{"compound": "BaSrLaSc2AlO8", "space_group": "Pc", "method": "DFT (r2SCAN)", "formation energy from the elements [eV per atom]": -3.53}